Computed values

r2SCAN predicts that Zr₂ZnAl (space group I4/mmm, No. 139) has a real permittivity ε′ at 633 nm of -0.47 and an ε_2 at 633 nm of 17.

r2SCAN gives V₄MoMn (space group P4/mmm, No. 123) a real permittivity ε′ at 633 nm of -0.08 and an ε_2 at 633 nm of 31.

r2SCAN gives NbBe₂ (space group Fd-3m, No. 227) a real permittivity ε′ at 633 nm of -1.8 and an ε_2 at 633 nm of 16.

r2SCAN gives CaRu4B4 (space group P42/n) a real permittivity ε′ at 633 nm of 8.6 and an ε_2 at 633 nm of 17.

r2SCAN gives BaMo3As3 (space group P63/m) a real permittivity ε′ at 633 nm of 18 and an ε_2 at 633 nm of 12.

r2SCAN predicts that Y4PtAu3 (space group Pmm2) has a real permittivity ε′ at 633 nm of -7.8 and an ε_2 at 633 nm of 12.

r2SCAN predicts that Zr₃InN (space group Pmmm, No. 47) has a real permittivity ε′ at 633 nm of 2.4 and an ε_2 at 633 nm of 21.

r2SCAN+rVV10 gives BaPd₂Bi₂ (space group I4/mmm, No. 139) a real permittivity ε′ at 633 nm of -1.8 and an ε_2 at 633 nm of 13.